Compound & Space group & Case & expt. & Theory & Remark & Result \\
\hline
InCu$_7$O$_4$ & C2/m & +0.5% [001] uniaxial strain & - & LDA & - & m$_e$* 0.21 m_0 \\
MnAl & Pm-3m & - & a = 2.98 Å (CsCl type); MnAl (τ (L1_0), P4/mmm): density 5.2 g/cm³ & PBEsol & - & ρ$_{calc}$ 5.498 g/cm³; average nearest-neighbor distance ⟨d$_{NN}$⟩ 2.524 Å; a-axis lattice constant 2.914 Å; mean bond length between the Mn site and its 8 nearest neighbours 2.524 Å \\
TiMoS3Se & P3m1 & - & - & GFN1-xTB (tight binding) & doubtful: it relaxed to a cell whose proportions differ from the given one's by over 8% & cell volume per atom 18.1 Å3/atom \\
TiBr2 & Fm-3m & - & - & PBEsol & - & cell volume per atom 23.0 Å3/atom \\
silicon carbide (SiC) & R$\bar{3}$m & uniaxial ε_[11$\bar{2}$0] = +1.6%, ε$_⊥$ = 0 & unstrained SiC (cubic, F-43m): smallest direct gap 6.0 eV (300 K) & HSE06@PBE & - & computed min. direct gap 2.730 eV \\
Ho4CoAl12 & Im-3m & - & - & PBE & - & a-axis lattice constant 8.560 Å \\
ordered Ge$_{0.375}$Si$_{0.625}$ & Pmm2 & (001) biaxial strain, ε$_∥$ = +4.5%, ε$_⊥$ = 0 & - & PBEsol & without LO-TO splitting & maximum zone-center phonon frequency (no LO-TO splitting) 427 cm⁻¹ \\
Sr$_2$GaSbO$_6$ & I4/m & - & - & PBEsol & - & cell volume per atom 12.2 Å3/atom \\